MACE-MPA-0 (machine-learned potential) predicts that Na substituting for Mo in Mo3Al2C (P4132) (1 in 12) has a substitutional energy of 2.36 eV.
rVV10 gives the Hf_Ta defect (site 1 of 2) in 1T'-TaTe₂ (1 of 9 replaced) a substitutional energy of -0.98 eV.